DFT results

According to MACE-MPA-0+D3(BJ) (machine-learned potential), HfTi<sub>2</sub>S<sub>6</sub> (space group P-31m) has a cell volume per atom of 19.8 Å3/atom. At the r²SCAN level, Ta3V7FeAl (space group P3m1) shows a cell volume per atom of 14.4 Å3/atom. At the HSE level, Fe<sub>5</sub>CoPd<sub>2</sub>Ni<sub>2</sub> (space group P4/mmm) (-2% (001) biaxial strain) (remark: doubtful: the cell isn't fully relaxed) shows a cell volume per atom of 12.8 Å3/atom. At the GGA-PBEsol level, Co<sub>4</sub>V<sub>2</sub>Si<sub>3</sub>Ge (space group Amm2) (remark: doubtful) shows a cell volume per atom of 12.4 Å3/atom. According to GGA-PBEsol, CoAuSn<sub>2</sub> (space group P-3m1) has a cell volume per atom of 18.9 Å3/atom. At the GGA-PBEsol level, HfWMn<sub>4</sub> (space group F-43m) (under uniaxial strain of +3% in the [111] direction) shows a cell volume per atom of 12.8 Å3/atom. According to r²SCAN, CoPtNi<sub>3</sub>Al<sub>3</sub> (space group P4mm) has a cell volume per atom of 11.9 Å3/atom. According to GGA-PBEsol, perovskite TlMnF<sub>3</sub> has a cell volume per atom of 14.9 Å3/atom.